r²SCAN's bands fitted to HSE06's (with spin-orbit coupling) gives ordered CdSe$_{0.5}$S$_{0.5}$ (P3m1) a SOC-included HSE06 gap of the input bands of 1.58 eV.
r²SCAN's bands fitted to HSE06's (with spin-orbit coupling) gives AgZn$_{2}$InS$_{4}$ (Pmn2$_{1}$) (temperature: 900, bands: hse06, carriers: holes, doping: 19) a SOC-included HSE06 gap of the input bands of 2.26 eV.
r²SCAN's bands fitted to HSE06's (with spin-orbit coupling) predicts that CaSnF$_{4}$ (P4/mmm) has a SOC-included HSE06 gap of the input bands of 4.49 eV.
r²SCAN's bands fitted to HSE06's (with spin-orbit coupling) predicts that ordered AlSb$_{0.75}$As$_{0.25}$ (P$\bar{4}$3m) has a SOC-included HSE06 gap of the input bands of 1.23 eV.
r²SCAN's bands fitted to HSE06's (with spin-orbit coupling) predicts that ordered Mg$_{0.5}$Zn$_{0.5}$Te (P$\bar{4}$m2) has a SOC-included HSE06 gap of the input bands of 2.17 eV.
r²SCAN's bands fitted to HSE06's (with spin-orbit coupling) gives NaP$_{5}$ (Pnma) a SOC-included HSE06 gap of the input bands of 2.05 eV.
r²SCAN's bands fitted to HSE06's (with spin-orbit coupling) gives Mg$_{2}$CdSe$_{3}$ (Cc) a SOC-included HSE06 gap of the input bands of 2.76 eV.
r²SCAN's bands fitted to HSE06's (with spin-orbit coupling) gives Mg2SnGeN4 (Pc) (temperature: 900, bands: hse06, carriers: electrons, doping: 19) a SOC-included HSE06 gap of the input bands of 3.06 eV.
r²SCAN's bands fitted to HSE06's (with spin-orbit coupling) predicts that As$_{2}$OS$_{2}$ (P$\bar{1}$) has a SOC-included HSE06 gap of the input bands of 2.12 eV.
r²SCAN's bands fitted to HSE06's (with spin-orbit coupling) gives Zn2Si2AsP3 (C2) a SOC-included HSE06 gap of the input bands of 1.87 eV.
r²SCAN's bands fitted to HSE06's (with spin-orbit coupling) gives ScInS3 (Fddd) (temperature: 600, bands: hse06, carriers: holes, doping: 19) a SOC-included HSE06 gap of the input bands of 2.35 eV.
r²SCAN's bands fitted to HSE06's (with spin-orbit coupling) predicts that ZnAlAsS (R3m) has a SOC-included HSE06 gap of the input bands of 2.17 eV.